First-principles data

lithium borocarbide in R3m by r²SCAN -> net moment 0.00 μB/atom
titanium trialuminide in I4/mmm by r²SCAN -> net moment 0.00 μB/atom
PbMnVO₅ in Pbam by r²SCAN -> net moment 0.00 μB/atom
ZnNiSe₂ in Pmm2 by r²SCAN -> net moment 0.00 μB/atom
TiTaPt₄Zn₂ in P4/mmm by r²SCAN (remark: the magnetic order is undecided) -> net moment 0.09 μB/atom
TaIrGe in F-43m by r2SCAN+rVV10 -> net moment 0.00 μB/atom
BeGeN₂ in P4₁2₁2 by r²SCAN -> net moment 0.00 μB/atom
Pb₂V₃O₉ in P3̄m1 by r²SCAN -> net moment 0.00 μB/atom
Sr3NdO4 in P2/c by r2SCAN+rVV10 (remark: 4f moments left out) -> net moment 0.00 μB/atom
Ga4BiSb3 in I-42m by r²SCAN -> net moment 0.00 μB/atom
indium(II) telluride in R3m by r2SCAN+rVV10 -> net moment 0.00 μB/atom
pirquitasite (AZTS) in I4̄ by r²SCAN -> net moment 0.00 μB/atom
TiFe₃ in Fm3̄m by r²SCAN -> net moment 1.35 μB/atom
Co₂Fe₃Se₁₃ in C2/c by r²SCAN -> net moment 0.05 μB/atom
Mg₅OS₄ in P3m1 by r2SCAN+rVV10 -> net moment 0.00 μB/atom
Rb₃CuO₃ in P2₁/c by r2SCAN+U -> net moment 0.00 μB/atom
sodium hexafluorovanadate(III) in Ia3̄ by HSE06 (remark: the magnetic order is undecided) -> net moment 0.20 μB/atom
YAu₂ in I4/mmm by r²SCAN -> net moment 0.00 μB/atom
MgAl₄Te₇ in Imm2 by HSEsol -> net moment 0.00 μB/atom
ZnPd₃O₇ in P1̄ by r²SCAN -> net moment 0.00 μB/atom
Cs4Hf3O7(O2) in P21/m by r²SCAN -> net moment 0.00 μB/atom
InAl₄As₅ in P2₁ by r2SCAN+rVV10 -> net moment 0.00 μB/atom
Cu₃Au₃Nb₂Se₈ in P222 by r²SCAN -> net moment 0.00 μB/atom
Ti₃Nb₂C₃N₂ in R3̄m by r²SCAN -> net moment 0.00 μB/atom